[DFT-HSE06] monoclinic hafnium dioxide, point defect Fe_Hf, charge 0, spin 2, about C1 symmetry, nucleus: Hf with 7 O at 2.04 to 2.23 Å, 3.13 Å from the atom with the most spin (remark: hardly checked against measurements for such a metal; the ground state is unsure; the isotropic part lacks core polarization): principal ¹⁷⁷Hf hyperfine value (smallest in size) = 4.25 MHz, principal ¹⁷⁷Hf hyperfine value (middle in size) = 4.91 MHz, principal ¹⁷⁷Hf hyperfine value (largest in size) = 6.09 MHz